First-principles data

DFT (PBE) run on Fe4Ni3 (space group C2/m) finished: shortest distance between two atoms = 2.426 Å